transition-state theory on rev-vdW-DF2//r2SCAN+rVV10 (no better than guessing on published processes) gives the initial uptake of SiCl4 with no inhibitor on Si0.5Ge0.5(100)-(2×1) with two H per dimer, one on each atom, compared with amorphous SiO2 at 4.1 OH per nm² (precursor at 10 Pa) (remark: this method missed its lab check on sticking probabilities; first steps on ideal surfaces, not a film's selectivity; one patch of a glass that a learned potential made; the limits are for a further step that takes 1 s or no time; the reference surface relaxed to a lower form; the slab has a lower form; this approach missed its lab check on selectivity) a log10[r_uptake(H-terminated SiGe)/r_uptake(SiO2)] at 400 °C (lower bound) of -4.9, a log10[r_uptake(H-terminated SiGe)/r_uptake(SiO2)] at 500 °C (lower bound) of -4.1, a log10[r_uptake(H-terminated SiGe)/r_uptake(SiO2)] at 600 °C (lower bound) of -3.5, an upper limit of log10(uptake rate on H-terminated SiGe / uptake rate on SiO2) at 400 °C of -3.0, an upper limit of log10(uptake rate on H-terminated SiGe / uptake rate on SiO2) at 500 °C of -2.5 and an upper limit of log10(uptake rate on H-terminated SiGe / uptake rate on SiO2) at 600 °C of -2.1.